Q: What does DFT-PBE give for TiTaAl4 (Imma)?
A: The lattice constant a is 3.962 Å, the lattice constant b is 3.967 Å and the lattice constant c is 24.55 Å.

Task: estimate the DFT-r2SCAN result for AlAsGaN (Pmm2) (remark: doubtful: it includes the strain energy of another functional's geometry).
Answer: energy of mixing from Ga2AsN and Al2AsN in the P-4m2 structure -7.861 meV/atom